{"formula": "hexagonal La₂O₃", "sg": "P-3m1", "case": "substitutional Ni on the La site (Ni_La), charge +1, spin 2, about Cs symmetry, nucleus: La with 7 O at 2.32 to 2.68 Å, 5.97 Å from the atom with the most spin", "xc": "DD-PBE0 on HSE06 geometries", "remark": "hardly checked against measurements for such a metal; a lower, rearranged state exists; the isotropic part lacks core polarization", "isotropic hyperfine constant a_iso of ¹³⁹La [MHz]": -0.75, "¹³⁹La dipolar hyperfine term A_dip (A∥ = A_iso + 2A_dip) [MHz]": 7.01}